Simulation summary

formula	case	functional	remark	mean effective coordination number (ECoN) of Ca	average bond length around calcium [Å]	mean net atomic charge of Ca from Bader analysis [e]	bond-vector change averaged over bonds far from the dopants [Å]
isolated ZnO(10-10) slab of 6 cation planes built from the P6_3mc wurtzite phase	2×1 lateral cell (34 Å²), no adsorbates, 1 substitutional Ca at Zn sites, dopants in the subsurface cation layer	r2SCAN+rVV10	not checked against measurements	4.0	2.200	1.54	0.02